DFT results

Formula	Symmetry	Case	Theory	Result	expt.
ThAs	Fm-3m	-	DFT-r2SCAN	density 9.39 g/cm³; energy above competing phases -232 meV/atom; cohesive energy 5.99 eV/atom; states at Fermi level 0.65 per eV per atom	-
Co2BaO4	C2	-	r2SCAN+U	density 4.79 g/cm³	-
Co3Se2S	Pmmn	NM calculation	DFT-r2SCAN	density 5.74 g/cm³; cohesive energy 3.92 eV/atom; states at Fermi level 0.904 per eV per atom	-
VS (vanadium monosulfide)	P63/mmc	-	DFT-PBE	density 5.20 g/cm³; energy above competing phases 75 meV/atom; cohesive energy 5.12 eV/atom; states at Fermi level 0.76 per eV per atom	VS (phase not stated): density 4.89 g/cm³ (specific gravity)
MnB2O4	C2221	-	r2SCAN+U	density 3.77 g/cm³	-
AlF3 (aluminum fluoride)	Pm-3m	-	DFT-r2SCAN	density 3.00 g/cm³; cohesive energy 5.42 eV/atom	AlF3 (R-3c): cohesive energy 2067.5 kJ/mol (298 K, enthalpy of atomisation at 298.15 K); AlF3 (trigonal, R-3c): density 3.1 g/cm³
Ni2O3 (nickel(III) oxide)	R-3c	-	DFT-r2SCAN	density 5.99 g/cm³; cohesive energy 4.45 eV/atom	Ni2O3 (phase not stated): density 4.84 g/cm³
NbMnBa2O6	I4/mmm	-	r2SCAN+U	density 6.40 g/cm³; energy above competing phases 1 meV/atom	-